Calculated properties

With DFT (r2SCAN), we obtain for NiLaF₇ (space group P1̄) a computed band-gap energy of 2.1 eV.
With r2SCAN+rVV10, we obtain for BeHF (space group Pmna) a formation energy from the elements of -1.7 eV/atom.
With hybrid DFT (HSE06), we obtain for Ba2MgF6 (space group Fm-3m) a mean atomic volume of 15 Å³ per atom.
With DFT (r2SCAN), we obtain for Ru₂KP₂ (space group I4/mmm) a computed band-gap energy of 0.0 eV.
Calculations on cesium aluminum molybdate (space group P3̄m1) with DFT (r2SCAN) yield a total magnetic moment per atom of 0.0 μB per atom.
With DFT (r2SCAN), we obtain for MnCuNaS₂ (space group P3m1) a computed band-gap energy of 1.3 eV.
Calculations on CuNaS (space group Pnma) with hybrid DFT (HSE06) yield a computed band-gap energy of 2.6 eV.
With hybrid DFT (HSE06), we obtain for AlK₂H₅ (space group P4/mmm) a computed minimum direct energy gap of 3.70 eV and a ρ of 1.47 g/cm^3.
Calculations on GaCoNi₂Se₄ (space group P1) with DFT (r2SCAN) yield a total magnetic moment per atom of 0.0 μB per atom.
With DFT-PBE, we obtain for PtYSi (space group Pnma) a mean atomic volume of 19 Å³ per atom.
With DFT (r2SCAN), we obtain for U₂BC₂ (space group I4/mmm) a computed band-gap energy of 0.0 eV.
Calculations on O3-type potassium chromite (element: Cr) with r2SCAN+U+V (U and V by linear response) yield a maximum local magnetic moment (r2SCAN+U+V) of 2.53 μB.
Calculations on Mn7PoO12 (space group Im-3) with DFT (r2SCAN) yield a formation energy from the elements of -1.8 eV/atom.
With r2SCAN+rVV10, we obtain for CrO₅S (space group P1̄) a formation energy from the elements of -1.7 eV/atom.
With DD-r2SCANH with spin-orbit coupling, we obtain for AuMgCsS₂ (space group Cmme) a computed band-gap energy of 3.7 eV.
Calculations on Lu₂PbTe₄ (space group C2/m) with r2SCAN+rVV10 yield a mean atomic volume of 34 Å³ per atom.